When the reaction Ru(tmm)(CO)3 → Ru(tmm)(CO)2* + CO (Ru(tmm)(CO)3 = tricarbonyl(trimethylenemethane)ruthenium) at a full inhibitor layer of (dimethylamino)trimethylsilane (bound by SiMe3(NMe2) + H* → SiC3H9* + C2H7N; 3.1 per nm²), less one molecule per cell, on HfO$_2$($\bar{1}$11) (monoclinic, hydroxylated, terminal OH 2.3/nm², bridging OH 2.3/nm²) (slab cell with a surface area of 1.31 nm²) is calculated with HSE06-D3(BJ)//r2SCAN+rVV10 (remark: not checked against measurements; the reference layer relaxed to a lower form), the transition-state energy (relative to the separated reactants) is 1.95 eV, the activation barrier (from the adsorbed state) is 2.55 eV, the shift of the transition-state energy by the inhibitor (inhibited less uninhibited surface, each at its best site) is 1.34 eV, the reaction energy (from the separated reactants to the adsorbed products) is 1.70 eV and the reaction energy (from the separated reactants to the separated products) is 1.71 eV.

When the reaction [C4H9S]* + Mo(NMe2)4 → NMe2* + [C4H9S]Mo(NMe2)3 (Mo(NMe2)4 = tetrakis(dimethylamido)molybdenum) at a full inhibitor layer of butanethiol (bound by BuSH → C4H9S* + ½ H2; 6.1 per nm²) on clean (110) surface of tungsten (slab cell with a surface area of 1.48 nm²) is calculated with r2SCAN+rVV10 (remark: not checked against measurements; a structure isn't fully relaxed; an inhibitor lifts off the surface, over an unknown barrier; from a constrained structure, not a true saddle; its electronic state is in doubt), the transition-state energy (relative to the separated reactants) is 7.54 eV and the activation barrier (from the adsorbed state) is 8.00 eV.

We ran r2SCAN+rVV10 on the reaction Ir(acac)3 → Ir(acac)2* + acac* (Ir(acac)3 = tris(acetylacetonato)iridium) on clean (0001) surface of ruthenium (slab cell with a surface area of 1.57 nm²) (remark: this method missed its lab check on barriers; crowded by its periodic images; the adsorbed molecule has a nearly broken bond) and found that its activation barrier (from the adsorbed state) is 1.42 eV.

When the reaction Mo(PhEt)2 → Mo(PhEt)* + PhEt (Mo(PhEt)2 = bis(ethylbenzene)molybdenum) on α-cristobalite SiO$_2$(101) surface with 4.9 Cl atoms per nm² (slab cell with a surface area of 1.63 nm²) is calculated with rev-vdW-DF2//r2SCAN+rVV10 (remark: r2SCAN+rVV10 missed its lab check on barriers; a higher saddle may lie on the way; a lower path may exist), the activation barrier (from the adsorbed state) is 2.57 eV and the transition-state energy (relative to the separated reactants) is 1.99 eV.

We ran optB88-vdW//r2SCAN+rVV10 on MoO2Cl2 adsorbed on a full inhibitor layer of butanethiol (bound by BuSH → C4H9S* + ½ H2; 5.0 per nm²), less one molecule per cell, on O-precovered Mo(110) (θ = 0.5 ML, threefold hollows, 2×1 structure) (slab cell with a surface area of 1.82 nm²) (remark: not checked against measurements; the reference layer relaxed to a lower form) and found that its molecular adsorption energy (negative if bound) is -0.74 eV.

When (ethylcyclopentadienyl)(pyrrolyl)ruthenium adsorbed on a full inhibitor layer of aniline (bound by aniline → C6H6N* + ½ H2; 4.5 per nm²), less one molecule per cell, on clean (100)-oriented TiN surface (slab cell with a surface area of 1.78 nm²) is calculated with transition-state theory on optB88-vdW//r2SCAN+rVV10 (remark: not checked against measurements; with estimated vibrations), the log10 of the rate constant of molecular desorption in s⁻¹ (150 °C) is 10.2, the log10 of the rate constant of molecular desorption in s⁻¹ (250 °C) is 11.7 and the log10 of the rate constant of molecular desorption in s⁻¹ (350 °C) is 12.7.

We ran transition-state theory on rev-vdW-DF2//r2SCAN+rVV10 on bis(ethylcyclopentadienyl)ruthenium adsorbed on clean (100) surface of copper (1.01 nm² periodic slab, gas held at 10 Pa) (remark: this method missed its lab check on desorption; crowded by its periodic images) and found that its log10 of the equilibrium fractional coverage by the intact molecule, ignoring reactions (250 °C) is -5.2.